Crystal	Space group	Theory	Remark	ΔHf [eV atom⁻¹]
cubic MgAu₄Sn	F4̄3m	DFT-PBEsol	-	-0.18
tetragonal ordered KAl₀.₅In₀.₅Te₂	I4̄2m	DFT (LDA)	-	-0.78
orthorhombic HfNbSi	Ima2	DFT-PBEsol	-	-0.72
rhombohedral ordered LiTa₀.₅Nb₀.₅Se₃	R3	DFT-PBEsol	-	-0.77
cubic YPdCu₂	Fm3̄m	DFT (r2SCAN)	-	-0.32
rhombohedral In₃B₂P₂As₃	R3m	DFT-PBEsol	-	0.20
tetragonal Ti₆Nb₂PdPt₃	I4mm	DFT-PBEsol	-	-0.57
orthorhombic ordered Bi₂Te₁.₅S₁.₅	Pmn2₁	DFT (LDA)	-	-0.22
tetragonal Rh₂CuSi	P4/mmm	DFT (r2SCAN)	-	-0.53
orthorhombic ordered Mg₀.₅Cd₀.₅S₀.₅Se₀.₅	Pmc2₁	DFT (r2SCAN)	-	-1.18
tetragonal Ga₂GeTe	I4̄2d	DFT (LDA)	-	-0.18
cubic In₄Sn₄BiSb₃	P4̄3m	DFT (LDA)	-	0.15
MoRuGe	P-6m2	DFT (r2SCAN)	-	-0.13
tetragonal YHfIn₂	P4/mmm	MS-B86bl	-	-0.29
monoclinic PbZnSeTe	Cc	DFT (r2SCAN)	-	-0.54
CrNiSe2	P-31m	DFT-PBEsol	not the ground state	-0.27